Formula; Symmetry; Functional; Mean atomic volume [Å3/atom]
Nb3Co8Al; R3m, rhombohedral; DFT-PBE; 12.5